ordered Ag4Al1.5Ga1.5 [#6], Pm order with 29% unlike pairs; r2SCAN+D4+SOC (remark: doubtful: it includes the strain energy of another functional's geometry); energy difference ΔE with respect to the Pm arrangement having 67% dissimilar-atom pairs -2.829 meV/atom